We ran RPBE on a single Cu adatom at a B step (with a triangular microfacet) of Ag(111) and found that its step-foot site energy referenced to the terrace is -0.411 eV.